Compound  Symmetry  System  Functional  Remark  Calculated band gap [eV]
lead dibromide  Pnma  at the lattice parameters of PbCl$_{2}$  DD-RSH-CAM  -  4.03
Sn$_{2}$LaKO$_{6}$  Imm2  at the lattice parameters of KLaTi$_{2}$O$_{6}$  BEEF-vdW  -  2.64
MnSr$_{2}$SO$_{6}$  Fm-3m  -  r2SCAN+rVV10  not the ground state  1.40
Ni$_{2}$C  P-62m  at the lattice parameters of Ni$_{2}$B  AM05  -  0.00
V4Co4SiGe3  P-43m  at 4 GPa  GW (G₀W₀@PBEsol)  -  1.02
AlFeRe$_{2}$  Pmmm  -  hybrid DFT (HSE06)  -  0.00
Li$_{2}$CsF$_{3}$  I4/mmm  -  DD-RSH-CAM  -  12.64
Zn$_{3}$NbTi$_{2}$  P4/mmm  -  AM05  -  0.00
NaAlAsH  P63mc  -  hybrid DFT (HSE06)  -  2.77
HfWS$_{4}$  P-6m2  at the lattice parameters of WMoS$_{4}$  TASK  -  0.00
alpha-Ga4GeO8  C2/m  -  r2SCANh  -  4.00
Al$_{2}$In$_{5}$As$_{7}$  R3m  at the lattice parameters of In$_{5}$Al$_{2}$P$_{7}$  DFT (PBEsol)  -  0.62